First-principles data

amorphous InGaZnO4 of low density (4.75 g/cm³), O atom (bonded to 2 In and 1 Ga; 2.94 Å from the defect) at an O vacancy holding two H (charge +2; as one H on metal and a hydroxyl; the missing O was bonded to 1 In, 1 Ga and 1 Zn; nearest metals Ga at 1.8 Å, In at 2.1 Å, Zn at 2.6 Å, Ga at 3.1 Å and Zn at 3.8 Å)
functional: r2SCAN
remark: such values missed their lab check; a learned potential made the glass
oxygen-17 quadrupolar coupling C_Q: 5.31 MHz
electric field gradient asymmetry parameter: 0.76